Calculated properties

Within GW (G0W0 from r²SCAN), Ag2InAlO4 (space group P-3m1, trigonal) is found to have a calculated least direct gap of 3.20 eV, a quasiparticle weight at valence top of 0.76, a quasiparticle weight at conduction bottom of 0.80, a calculated band gap with spin-orbit coupling of 2.39 eV and a calculated least direct gap with spin-orbit coupling of 3.18 eV.